amorphous HfO2 with 6.7 OH per nm², etch step *Hf + *OH + HBr(g) → *Hf-Br + H2O(g) (HBr turning OH into H2O), 1.19 nm² cell; r2SCAN+rVV10 (remark: one patch of a glass that a learned potential made); length of the new Hf-Br bond in the product: 2.67 Å